{"formula": "a-Al2O3 with chemisorbed Mo(NMe2)3 (OH: 7.2 nm⁻², bound through O, formed from Mo(NMe2)4 + O-H* with HNMe2 released)", "case": "H2 adsorbed, slab cell with a surface area of 1.11 nm²", "xc": "r²SCAN+rVV10", "remark": "its electronic state is in doubt; one patch of a glass that a learned potential made; the precursor's own reaction is doubtful; the slab has a lower form", "shortest distance from the molecule's H to the surface's H [Å]": 2.01, "net Bader charge of the adsorbed molecule [e]": 0.00}
{"formula": "AlN(0001) with 0.75 ML NH2 + 0.25 ML NH3 on the surface Al atoms", "case": "tetrakis(dimethylamido)hafnium adsorbed, slab cell with a surface area of 1.00 nm²", "xc": "r²SCAN+rVV10", "remark": "the polar slab has an unscreened field", "shortest distance from the molecule's H to the surface's H [Å]": 2.07, "net Bader charge of the adsorbed molecule [e]": 0.00}
{"formula": "model of the native oxide film on cobalt, wurtzite CoO(0001) with bridging OH at a surface density of 5.7 nm⁻²", "case": "bis(ethylcyclopentadienyl)ruthenium adsorbed on a full inhibitor layer of acetylacetone (enol) (bound by Hacac + OH* → C5H7O2* + H2O; 2.8 per nm²), slab cell with a surface area of 1.40 nm²", "xc": "r²SCAN+rVV10", "shortest distance from the molecule's H to the surface's H [Å]": 2.18, "height of the precursor's Ru above the undisturbed layer's top heavy atom [Å]": 1.8, "net Bader charge of the adsorbed molecule [e]": -0.01}
{"formula": "β-Si3N4(0001) (surface groups per nm²: 6.0 Si-H, 6.0 NH)", "case": "(dimethylamino)trimethylsilane adsorbed, slab cell with a surface area of 1.50 nm²", "xc": "r²SCAN+rVV10", "shortest distance from the molecule's H to the surface's H [Å]": 2.09, "net Bader charge of the adsorbed molecule [e]": 0.00}